{"compound": "Al2Ta3Si2S12", "space_group": "P-62m", "method": "r2SCAN", "formation energy [eV per atom]": -1.04}
{"compound": "KSnOF3", "space_group": "Pnma", "method": "r2SCAN", "hole self-trapping energy [eV]": 1.40, "depth of the self-trapped hole's level [eV]": 3.20}
{"compound": "Ti2Zn5Al", "space_group": "I4/mmm", "method": "r2SCAN", "net magnetic moment [μB per atom]": 0.00}
{"compound": "CsGdZnSe3", "space_group": "Cmcm", "system": "(130) surface", "method": "r2SCAN+rVV10", "surface energy [J/m²]": 0.42}
{"compound": "Ni4Co4Ga3O16", "space_group": "P-4m2", "method": "r2SCAN", "bulk modulus [GPa]": 190}
{"compound": "RbTaTeO6", "space_group": "P4_122", "system": "neutral O vacancy, O-rich", "method": "HSE06", "formation energy [eV]": 2.34}
{"compound": "InWO4", "space_group": "Cmmm", "method": "harmonic phonons (r2SCAN+U, with PBEsol+U's Born charges)", "lowest optical phonon at Γ (negative if imaginary) by r2SCAN+U [cm⁻¹]": 92, "highest phonon at Γ without the LO shift by r2SCAN+U [cm⁻¹]": 824, "lowest phonon among the waves that double the cell (negative if imaginary) by r2SCAN+U [cm⁻¹]": 54, "most imaginary phonon (negative, or 0 if there is none) by r2SCAN+U [cm⁻¹]": 0, "top of the phonon spectrum by r2SCAN+U [cm⁻¹]": 845, "mean phonon frequency by r2SCAN+U [cm⁻¹]": 367}
{"compound": "Ag2BeSnS4", "space_group": "I-4", "method": "HSE06", "calculated band gap [eV]": 2.08}
{"compound": "UZr2C3", "space_group": "C2/m", "system": "neutral C vacancy", "method": "r2SCAN", "change of the net moment by a vacancy [μB]": 2.43}
{"compound": "LiZr2N3", "space_group": "R3m", "method": "r2SCAN", "density [g/cm³]": 5.17, "energy above competing phases [meV/atom]": 55, "cohesive energy [eV/atom]": 6.19}
{"compound": "Ca4TiGe3O12", "space_group": "R-3", "method": "r2SCAN", "density [g/cm³]": 4.38, "energy above competing phases [meV/atom]": 82, "cohesive energy [eV/atom]": 5.62}
{"compound": "Pb16PdZr4Ti11O48", "space_group": "Fmm2", "method": "r2SCANh", "volume [Å³ per atom]": 13.2}
{"compound": "Zn4O(SeO4)3", "space_group": "F-43c", "method": "derived from HSE06, and from the study of self-trapping (r2SCAN, with the carrier's self-interaction removed), with any spin-orbit correction", "calculated band gap, with any spin-orbit shift, less the depth of the self-trapped hole's level [eV]": 2.65}
{"compound": "Cu3AlSiSe5", "space_group": "Cc", "system": "(021) surface", "method": "r2SCAN", "surface energy [J/m²]": 0.36}
{"compound": "CaPt2Sn3", "space_group": "Pn-3m", "method": "PBEsol", "volume [Å³ per atom]": 22.6}
{"compound": "Al3Se2S", "space_group": "C2/m", "method": "HSE06", "net magnetic moment [μB per atom]": 0.00}